{"formula": "orthorhombic VCs₂I₃F", "sg": "No. 71", "case": "under uniaxial strain of +2% in the [010] direction", "xc": "HSE06", "a [Å]": 4.285, "cell length b [Å]": 6.292, "unit-cell parameter c [Å]": 19.75, "crystallographic density D_x [g cm⁻³]": 4.468, "mean nearest-neighbour distance [Å]": 2.953, "shortest V–neighbor distance in the first coordination shell [Å]": 2.142}
{"formula": "orthorhombic Ca₂Sr₂Rb₃CsAs₄", "sg": "No. 42", "xc": "r2SCAN", "a [Å]": 10.62, "cell length b [Å]": 10.62, "unit-cell parameter c [Å]": 16.12, "crystallographic density D_x [g cm⁻³]": 3.451, "mean nearest-neighbour distance [Å]": 3.200, "shortest Rb–neighbor distance in the first coordination shell [Å]": 3.504}